Computed values

[r2SCAN+rVV10] C4H7N3O2S (P2/c): mean Bader basin volume (C) = 7.5 Å³, mean Bader basin volume (H) = 3.1 Å³, mean Bader basin volume (O) = 16.9 Å³, mean Bader basin volume (N) = 14.0 Å³, mean Bader basin volume (S) = 29.4 Å³